First-principles data

| compound | space group | case | theory | remark | result |
|---|---|---|---|---|---|
| cubic GaAs | #216 | substitutional Bi on the As site at the Ga core of the Lomer edge dislocation, Burgers vector 1/2⟨110⟩, line along ⟨110⟩, glide plane (001), core structure: 5/7 ring, one defect per 16.0 Å of line | dielectric-dependent r²SCAN hybrid on r²SCAN geometries | the same calculation in r2SCAN missed its lab check in Si; the crystal between the cell's cores is strongly sheared | dislocation binding energy of the defect with charge 0, positive if attractive 1.11 eV |
| hexagonal SiC | #186 | Mg_Si at the C core of the vacancy-type Frank partial, 4H, 1/4[0001] Burgers vector, ⟨11-20⟩ line, (0001) fault, lowest core configuration found, one defect per 12.3 Å of dislocation line | r²SCAN | this method missed its lab check in Si; the clean core has a lower form, which was corrected for; the core shifts or is rebuilt, so it depends on the defects' spacing | binding energy to the dislocation (positive = attractive) at a Fermi level 0.57 eV above the VBM 3.78 eV; binding energy to the dislocation (positive = attractive) at a Fermi level 1.74 eV above the VBM 1.99 eV |
| cubic Si | #227 | interstitial Ca at the full screw dislocation core, Burgers vector 1/2⟨110⟩, line along ⟨110⟩, core structure: glide set, reconstructed with a double period, one defect per 15.4 Å of line | dielectric-dependent r²SCAN hybrid on r²SCAN geometries | the same calculation in r2SCAN missed its lab check | segregation energy from the bulk (charge state +2) to the dislocation core (charge state +1), Fermi level at mid-gap, sign chosen so that positive means attraction 2.27 eV |
| InP | F-43m | P vacancy at the In core of the 90° Shockley partial, Burgers vector 1/6⟨112⟩, line along ⟨110⟩, glide plane (111), core structure: glide set, with the double-period reconstruction, one defect per 16.7 Å of line | r²SCAN | this method missed its lab check in Si; includes the potential of a charged line, which depends on the cell | binding energy to the dislocation (positive = attractive) at a Fermi level 0.54 eV above the VBM 1.49 eV; binding energy to the dislocation (positive = attractive) at a Fermi level 1.03 eV above the VBM 1.00 eV |
| cubic GaP | #216 | Ga-site Mg at the Ga core of the 90° Lomer dislocation, Burgers vector 1/2⟨110⟩, line along ⟨110⟩, glide plane (001), core structure: 5/7 ring, one defect per 15.4 Å of line | r²SCAN | this method missed its lab check in Si; includes the potential of a charged line, which depends on the cell; the crystal between the cell's cores is strongly sheared | binding energy to the dislocation (positive = attractive) at a Fermi level 0.34 eV above the VBM 0.64 eV; binding energy to the dislocation (positive = attractive) at a Fermi level 1.14 eV above the VBM 0.49 eV |
| cubic AlAs | #216 | Zn_Al at the Al core of the 30° Shockley partial dislocation, Burgers vector 1/6⟨112⟩, line along ⟨110⟩, glide plane (111), core structure: glide set, with its core atoms paired along the line, one defect per 16.1 Å of line | HSE06 on r²SCAN geometries | the same calculation in r2SCAN missed its lab check in Si; includes the potential of a charged line, which depends on the cell | binding energy to the dislocation (positive = attractive) at a Fermi level 0.86 eV above the VBM 1.18 eV; binding energy to the dislocation (positive = attractive) at a Fermi level 1.83 eV above the VBM -0.01 eV |
| cubic Nb | #229 | Nb-site Hf impurity at the screw dislocation (b = 1/2⟨111⟩), b = 1/2⟨111⟩, ξ ∥ ⟨111⟩, defect repeated periodically every 8.5 Å along the line | GGA-PBEsol | the same calculation in r2SCAN missed its lab check in other metals | defect–dislocation binding energy, positive for attraction 0.18 eV |
| cubic Ge | #227 | sulfur impurity on a germanium site at a pure-edge Lomer dislocation, Burgers vector 1/2⟨110⟩, line along ⟨110⟩, glide plane (001), core structure: 5/7 ring, one defect per 16.1 Å of line | HSE06 on r²SCAN geometries | the same calculation in r2SCAN missed its lab check in Si; may be much too strong, as the cell's other dislocations add to the shear; an electronic state is unsure; the crystal between the cell's cores is strongly sheared | binding energy to the dislocation (positive = attractive) at a Fermi level 0.05 eV above the VBM 1.08 eV; binding energy to the dislocation (positive = attractive) at a Fermi level 0.14 eV above the VBM 1.08 eV |
| cubic BAs | #216 | N_As at the As core of the 90° Shockley partial dislocation, Burgers vector 1/6⟨112⟩, line along ⟨110⟩, glide plane (111), core structure: glide set, with the double-period reconstruction, one defect per 13.5 Å of line | HSE06 on r²SCAN geometries | the same calculation in r2SCAN missed its lab check in Si; includes the potential of a charged line, which depends on the cell | binding energy to the dislocation, positive if they attract, Fermi level 46% of the way up the gap, charge -2 at the core and 0 in the bulk 2.64 eV |
| cubic GaSb | #216 | vacant Ga site at the Sb-core 90° Shockley partial dislocation, Burgers vector 1/6⟨112⟩, line along ⟨110⟩, glide plane (111), core structure: glide set, with the double-period reconstruction, one defect per 17.3 Å of line | HSE06 on r²SCAN geometries | the same calculation in r2SCAN missed its lab check in Si; includes the potential of a charged line, which depends on the cell; an electronic state is unsure | binding energy to the dislocation (positive = attractive) at a Fermi level 0.1 eV above the VBM 1.23 eV; binding energy to the dislocation (positive = attractive) at a Fermi level 0.58 eV above the VBM 1.62 eV |